vacuum-separated HfO2 (010) slab containing 5 cation planes and constructed from the nonpolar orthorhombic structure (space group Pbcn), hkl relative to a 4.9 Å × 5.7 Å × 5.2 Å cell, unpassivated | r²SCAN+rVV10 (remark: not checked against measurements) | surface energy (mean of both faces): 1.7 J/m² | E_rel (reference: bulk monoclinic P21/c): 675.6 meV per cation | energy of the uncleaved crystal above the bulk monoclinic phase (space group P21/c): 120.4 meV per cation | magnitude of the vacuum potential step across the slab: 0.01 eV
substrate-free ZrO2 film with a thickness of 12 cation layers, cut parallel to the (001) plane of the polar Pca21 crystal, P along c, 1 F⁻ adsorbed on the P+ surface and 1 F substituting for O on the P− surface per 27 Å² | r²SCAN on r²SCAN+rVV10 geometries (remark: not checked against measurements) | surface energy (mean of both faces, relative to the crystal and free HF and H2O at 0 K): 1.0 J/m² | formation energy relative to bulk monoclinic P21/c and gas-phase HF and H2O at 0 K: 188.5 meV per cation | energy of the uncleaved crystal above the bulk monoclinic phase (space group P21/c): 50.0 meV per cation | vacuum-level shift on going from the negatively to the positively polarised face: -0.66 eV
free-standing (001) slab of monoclinic (P21/c) Hf0.5Zr0.5O2 with 6 cation layers, Hf planes alternating with Zr planes, H2O coverage: 2 per 27 Å² cell on each face | LDA on r²SCAN+rVV10 geometries (remark: the same calculation in r2SCAN+rVV10 missed its lab check) | surface energy (mean of both faces, relative to the crystal and free H2O at 0 K): -0.4 J/m² | ΔE per adsorbed H2O with respect to the clean film (negative when adsorption is favored): -1.912 eV